{"compound": "Sc₃AsTe₂", "space_group": "C2/c, monoclinic", "system": "(010) surface, 12.0 Å film", "method": "PBEsol", "density of states within about 0.2 eV of the Fermi energy [states/eV per atom]": 0.742}